Computed values

Calculations on sulfur incorporated on the selenium sublattice in rhombohedral Y8SiTe3Se3 [#166] (1 in 6) with PBEsol yield an electronic density of states near the Fermi level (within about 0.4 eV) of 0.453 states/eV per atom.

With HSE06, we obtain for the (010) surface of orthorhombic ZnHgS2 [#31] (8.0 Å film) a calculated smallest direct gap of 2.324 eV.

Calculations on the (001) surface of tetragonal TiErGe [#129] (7.6 Å film) with r2SCAN yield a surface energy of 0.67 J/m^2.

With HISS, we obtain for the (110) surface of tetragonal Ge3Si [#122] (4.0 Å film, hydrogen-capped) a conduction band minimum below the vacuum level of 2.45 eV.

Calculations on Ca2BiF [P21/c] with PET-MAD-S 1.6+D3(BJ) (machine-learned potential) yield a bulk modulus K of 42 GPa.

With PBEsol, we obtain for a 2D sheet of Hf2SiAsTe2 (remark: doubtful) an electronic density of states near the Fermi level (within about 0.4 eV) of 0.252 states/eV per atom.

With r2SCAN, we obtain for Ta substituting for Ca (site 2 of 3) in Ca2MgAg3 [P-3m1] (1 in 12) a substitutional energy of 2.33 eV.

Calculations on tetragonal In8AuAg3 [#89] with SG4 yield a cell volume per atom of 21.6 A^3/atom.

Calculations on tetragonal Al2BaSi2 [#139] with PBEsol yield a cell parameter a of 4.262 Å and a unit-cell parameter c of 11.68 Å.

Calculations on ZrAgZn2 [P4/mmm] with r2SCAN yield a cell parameter a of 3.128 Å and a unit-cell parameter c of 6.904 Å.

With r2SCAN, we obtain for arsenic incorporated on the oxygen sublattice (next to 1 Cu) in a sheet of CuSn3O4 (12.5% As) a thickness t measured between outermost atomic centres of 2.590 Å, a mean nearest-neighbor distance d_NN of the dopant site of 2.270 Å and a per-atom area change ΔA/A_0 of 6.338 %.

Calculations on the (010) surface of monoclinic Si2CGe [#8] (10.0 Å film) with HSE06 yield a calculated smallest direct gap of 1.264 eV.